Calculated properties

DFT-r2SCAN gives monoclinic Mn2IrPtAlSi (#11) a bulk modulus of 137 GPa.
DFT-PBEsol gives tetragonal V2NiH6 (#139) a bulk modulus of 179 GPa.
r2SCAN+rVV10 gives NbWS4 (Pm) a bulk modulus of 57 GPa.
DFT-r2SCAN predicts that triclinic La10ThCoNiSb11 (#1) has a bulk modulus of 59 GPa.